Computed values

single Au adatom on free-standing graphene containing a reconstructed V2(555-777) divacancy by r2SCAN+rVV10 (remark: not checked against measurements) -> ΔE‡ for passage through the sheet, relative to the landing site 4.74 eV
one Y atom on a perfect GaS monolayer without a substrate by rev-vdW-DF2 on r2SCAN+rVV10 geometries (remark: not checked against measurements; a trap on the path costs more to leave; assumes that the spin changes freely) -> ΔE‡ for passage through the sheet, relative to the landing site 0.47 eV
one Br atom on free-standing monolayer h-BN with a divacancy by rev-vdW-DF2 on r2SCAN+rVV10 geometries (remark: r2SCAN+rVV10 missed the one such barrier measured; bonds of the sheet break open; only between two bound sites, not for getting free; leaving the opening costs more; partly strain, at r2SCAN+rVV10's lattice constant) -> activation barrier for migration from the landing site through the 2D layer 0.72 eV
one indium atom on an unsupported 1T-HfS₂ monolayer with two sulfur vacancies, one on each side, at the closest possible distance by r2SCAN+rVV10 (remark: not checked against measurements; assumes that the spin changes freely) -> ΔE‡ for passage through the sheet, relative to the landing site 1.54 eV
Co adatom on free-standing single-layer 1T-PtSe₂ with a V_Pt monovacancy by RPBE on r2SCAN+rVV10 geometries (remark: not checked against measurements; may not be converged; a trap on the path costs more to leave; from below, a trap on the path costs more to leave) -> penetration barrier from above, relative to the landing site 0.06 eV, ΔE‡ for upward passage through the sheet, relative to the landing site on the lower face 2.82 eV
one Hf atom on free-standing graphene with a six-atom hole (one ring) whose 6 rim atoms are replaced by O by r2SCAN+rVV10 (remark: not checked against measurements; the atom falls into the opening, which then holds it; a hop in from further out wasn't calculated; leaving the opening costs more) -> ΔE‡ for passage through the sheet, relative to the landing site 0.00 eV
one Li atom on free-standing monolayer GaSe with one Se vacancy in the upper face by RPBE on r2SCAN+rVV10 geometries (remark: not checked against measurements) -> penetration barrier from above, relative to the landing site 0.93 eV, ΔE‡ for upward passage through the sheet, relative to the landing site on the lower face 1.07 eV
In on free-standing 1L h-BN with a V_B under +2% biaxial strain (tensile) by rev-vdW-DF2 on r2SCAN+rVV10 geometries (remark: not checked against measurements) -> ΔE‡ for passage through the sheet, relative to the landing site 0.84 eV
one Ir adatom on free-standing monolayer 1H-MoS₂ with three vacant S columns around one ring by RPBE on r2SCAN+rVV10 geometries (remark: not checked against measurements; may not be converged; leaving the opening costs more) -> ΔE‡ for passage through the sheet, relative to the landing site 0.77 eV, barrier to cross the sheet from its most stable binding site 0.62 eV
Au on free-standing 1L h-BN with a V_B under +4% biaxial strain (tensile) by rev-vdW-DF2 on r2SCAN+rVV10 geometries (remark: not checked against measurements; assumes that the spin changes freely; leaving the opening costs more) -> ΔE‡ for passage through the sheet, relative to the landing site 0.53 eV
isolated Pt atom on free-standing monolayer 1H-MoS₂ with one Nb-for-Mo substitution by HSE06+rVV10 on r2SCAN+rVV10 geometries (remark: not checked against measurements) -> ΔE‡ for passage through the sheet, relative to the landing site 3.57 eV
single Fe atom on free-standing monolayer 1H-MoSe₂ with one Se of the top layer substituted by O by RPBE on r2SCAN+rVV10 geometries (remark: not checked against measurements; assumes that the spin changes freely) -> penetration barrier from above, relative to the landing site 1.15 eV, ΔE‡ for upward passage through the sheet, relative to the landing site on the lower face 1.23 eV
isolated Bi atom on unsupported graphene with a 21.8° tilt GB made up of five- and seven-membered rings by rev-vdW-DF2 on r2SCAN+rVV10 geometries (remark: not checked against measurements; assumes that the spin changes freely) -> ΔE‡ for passage through the sheet, relative to the landing site 9.60 eV
single Hf atom on freestanding InSe monolayer with one Se vacancy in the top Se layer by HSE06+rVV10 on r2SCAN+rVV10 geometries (remark: not checked against measurements; may not be converged; the atom pulls one of the sheet's from its place; a trap on the path costs more to leave; the highest hop lies on one face, not in the crossing) -> penetration barrier from above, relative to the landing site 0.48 eV, ΔE‡ for upward passage through the sheet, relative to the landing site on the lower face 0.75 eV
one Sb adatom on free-standing monolayer 1H-MoS₂ with three vacant S columns around one ring by rev-vdW-DF2 on r2SCAN+rVV10 geometries (remark: not checked against measurements; leaving the opening costs more) -> ΔE‡ for passage through the sheet, relative to the landing site 1.77 eV
one Hf atom on a perfect GaS monolayer without a substrate by HSE06+rVV10 on r2SCAN+rVV10 geometries (remark: not checked against measurements; a trap on the path costs more to leave; the highest hop lies on one face, not in the crossing) -> ΔE‡ for passage through the sheet, relative to the landing site 0.04 eV
single Pd atom on freestanding 1H-MoS₂ monolayer with two adjacent S vacancies in the top S layer by RPBE on r2SCAN+rVV10 geometries (remark: not checked against measurements) -> penetration barrier from above, relative to the landing site 4.85 eV, ΔE‡ for upward passage through the sheet, relative to the landing site on the lower face 3.33 eV
one Zr atom on free-standing pristine hexagonal bilayer SiO2 by RPBE on r2SCAN+rVV10 geometries (remark: not checked against measurements; a trap on the path costs more to leave; assumes that the spin changes freely) -> ΔE‡ for passage through the sheet, relative to the landing site 0.89 eV
one Ni atom on free-standing monolayer 1H-MoS2 with two neighbouring empty S columns by r2SCAN+rVV10 (remark: not checked against measurements) -> ΔE‡ for passage through the sheet, relative to the landing site 1.45 eV
one Ni atom on free-standing monolayer 1H-WSe2 with O in place of one Se of the upper face by HSE06+rVV10 on r2SCAN+rVV10 geometries (remark: not checked against measurements) -> penetration barrier from above, relative to the landing site 2.03 eV, ΔE‡ for upward passage through the sheet, relative to the landing site on the lower face 2.41 eV
single Al adatom on a free-standing pristine 1T-PtSe₂ monolayer by HSE06+rVV10 on r2SCAN+rVV10 geometries (remark: not checked against measurements; may not be converged; a trap on the path costs more to leave; this method shows no barrier at that structure) -> ΔE‡ for passage through the sheet, relative to the landing site -0.12 eV
single Ir atom on freestanding InSe monolayer with one Se vacancy in the top Se layer by r2SCAN+rVV10 (remark: not checked against measurements; a trap on the path costs more to leave; from below, a trap on the path costs more to leave) -> penetration barrier from above, relative to the landing site 1.46 eV, ΔE‡ for upward passage through the sheet, relative to the landing site on the lower face 0.54 eV
single Mo adatom on a free-standing pristine 1T-HfSe₂ monolayer by rev-vdW-DF2 on r2SCAN+rVV10 geometries (remark: not checked against measurements) -> ΔE‡ for passage through the sheet, relative to the landing site 1.71 eV
Ni single atom + 2 V_S2 (adjacent columns) in free-standing 1H-WS₂ monolayer by r2SCAN+rVV10 (remark: not checked against measurements) -> ΔE‡ for passage through the sheet, relative to the landing site 1.87 eV
Cu adatom on free-standing single-layer 1T-PtSe₂ with a V_Pt monovacancy by HSE06+rVV10 on r2SCAN+rVV10 geometries (remark: not checked against measurements; may not be converged; a trap on the path costs more to leave; from below, a trap on the path costs more to leave; leaving the opening costs more) -> ΔE‡ for upward passage through the sheet, relative to the landing site on the lower face 1.13 eV
single Ta adatom on a free-standing pristine 1T-TiS₂ monolayer by RPBE on r2SCAN+rVV10 geometries (remark: not checked against measurements; a trap on the path costs more to leave) -> ΔE‡ for passage through the sheet, relative to the landing site 0.74 eV
Mn adatom on free-standing graphene with a divacancy having 4 edge C atoms substituted by O by HSE06+rVV10 on r2SCAN+rVV10 geometries (remark: not checked against measurements; assumes that the spin changes freely) -> ΔE‡ for passage through the sheet, relative to the landing site 1.56 eV
one Pd atom on free-standing graphene with a Stone-Wales defect by RPBE on r2SCAN+rVV10 geometries (remark: not checked against measurements; the highest hop lies on one face, not in the crossing; assumes that the spin changes freely) -> ΔE‡ for passage through the sheet, relative to the landing site 4.98 eV
one W atom on free-standing monolayer 1H-WSe2 with a vacancy of one W and three of its Se neighbours (cut from the upper face) by HSE06+rVV10 on r2SCAN+rVV10 geometries (remark: not checked against measurements; a trap on the path costs more to leave; from below, a trap on the path costs more to leave; leaving the opening costs more) -> penetration barrier from above, relative to the landing site 1.02 eV, ΔE‡ for upward passage through the sheet, relative to the landing site on the lower face 0.19 eV
one Sb atom on free-standing monolayer 1H-MoSe2 with one Mo vacancy by rev-vdW-DF2 on r2SCAN+rVV10 geometries (remark: not checked against measurements; the top is a crossing of two electronic states; a trap on the path costs more to leave; assumes that the spin changes freely; leaving the opening costs more) -> ΔE‡ for passage through the sheet, relative to the landing site 1.06 eV
one In atom on free-standing graphene with a divacancy whose 4 rim atoms each carry one H by RPBE on r2SCAN+rVV10 geometries (remark: not checked against measurements) -> ΔE‡ for passage through the sheet, relative to the landing site 3.25 eV
one Fe atom on a free-standing octahedral (1T) TiS₂ monolayer missing one S atom from its upper face by r2SCAN+rVV10 (remark: not checked against measurements) -> penetration barrier from above, relative to the landing site 1.28 eV, ΔE‡ for upward passage through the sheet, relative to the landing site on the lower face 1.68 eV